1. Mg2AgSn [P21/m]: r2SCAN maximum ρλ over the transport axes 30.4 ×10⁻¹⁶ Ω m²
2. tetragonal CrCo2Zn2 [I4/mmm]: r2SCAN maximum ρλ over the transport axes 104 ×10⁻¹⁶ Ω m²